DFT results

Compound	Case	Functional	Remark	Nuclear quadrupole coupling constant C_Q of ¹⁷O [MHz]
amorphous InGaZnO4 of low density (5.53 g/cm³)	O atom (bonded to 2 In and 1 Ga at 1.85 to 2.12 Å), defect-free, quenched sample 1	r²SCAN with semicore states	such values missed their lab check; a learned potential made the glass	6.45